compound  symmetry  functional  remark  effective mass of electrons [mₑ]
Ca3TaN3  Cmcm  DFT-PBEsol  -  0.69
Li4Sr4BiSb3  I4mm  DFT-PBEsol  doubtful  0.15
Ga10AlInSb8As4  P1  mBJ  -  0.06
Ag3TeSeS2F  Cm  DFT-PBEsol  -  0.43
ordered Sc2Te1.75Se1.25  Pm  DFT-r2SCAN  doubtful: the gap is so narrow that the bands may be inverted  0.55
CuCoS2  P21/m  DFT-r2SCAN  doubtful  0.49
Sr2ZnPAs  P21/m  SOGGA  -  0.10
LiAg2PSe4  I-42m  DFT-r2SCAN  -  0.21